Computed values

r2SCAN predicts that GaNiY2 (P21/m) has a mean atomic volume of 21.9 A^3/atom.
r²SCAN+rVV10 gives the (201) GeIrSc surface (Pnma) a work function of 4.04 eV.
DD-r²SCANH with spin-orbit coupling predicts that B3InO6 (R3) has a minimum direct energy gap less the fundamental gap with the dielectric-dependent hybrid DD-r²SCANH of 0.18 eV.
r2SCAN predicts that the (210) cubic Laves phase HoRh2 surface has a work function of 3.79 eV.
r2SCAN predicts that N4YZr4 (I4/m) has an elastic shear modulus of 126 GPa and a modulus of elasticity in tension of 313 GPa.
r2SCAN predicts that Li2CdSi (P63/mmc) has a formation energy of -0.25 eV atom⁻¹.
r²SCAN+U gives Sr16Cu7MoO28 (P1) a density of 5.32 g/cm^3 and an energy above the convex hull of competing phases of 44 meV per atom.
r2SCAN predicts that Au2Pt (P-3m1) has a mean atomic volume of 16.7 A^3/atom.
the study of doping limits (r²SCAN, against HSE06's band edges) predicts that Ba3Dy2O6 (I4/mmm) has an n-type doping limit below the CBM of 0.45 eV and a lowest Fermi level attainable by p-type doping, referenced to the VBM of 0.73 eV.
r2SCAN predicts that CuAl3P2Se2 (P-4m2) has an elastic shear modulus of 39 GPa and a modulus of elasticity in tension of 102 GPa.
HSE06 predicts that Ge2HN3 (Cmc21) has a calculated electronic band gap of 4.56 eV.
r²SCAN+rVV10 gives As2Br2Rb5 (C2/m) a formation energy of -1.12 eV atom⁻¹.
HSEsol predicts that LiAg3Cu4Al8Te16 (I-4) has a total magnetic moment per atom of 0.00 μB/atom.
r2SCAN gives a neutral Mg vacancy in Mg2Ir5B2As (P4/mbm) a change in net spin moment caused by a single vacancy of 0.00 μB.
r²SCAN+rVV10 predicts that SiSeS (P21/c) has a formation energy of -0.62 eV atom⁻¹.
r2SCAN gives the (101) PtSi2 surface (Pnnm) an E_surf of 0.91 J/m2.
r2SCAN predicts that the (230) Li2MgSe4Si surface (Pmn21) has an E_surf of 0.32 J/m2.
r2SCAN gives the (110) surface of BaPdGe3 (I4mm) a work function of 3.56 eV.
r2SCAN gives the (22-3) Cu5S7Sn2 surface (C2) a ΔE_ads of undissociated H2O at the r²SCAN level of -1.14 eV.
r2SCAN predicts that Cs12F28Ir3V (Immm) has a density of 5.09 g/cm^3, an energy above the convex hull of competing phases of 0 meV per atom and a cohesive energy of 4.02 eV atom⁻¹.
HSE06 predicts that lanthanum borogermanate stillwellite (P31) has a calculated electronic band gap of 6.07 eV.
r2SCAN predicts that Sr3ZnNb2O9 (P-3m1) has a calculated electronic band gap of 3.27 eV.
r²SCAN (on a learned potential's structures, which DFT didn't relax again where its forces were small, with any size correction from that potential's own relaxations) gives wolframite-type iron(II) tungstate (ion: Cu, by: interstitial, directions: 1) a migration energy Em of Cu_i along the easiest route of 0.171 eV.
r2SCAN predicts that the (101) N4O3Si3Y2 melilite surface has an ionisation energy of 4.74 eV.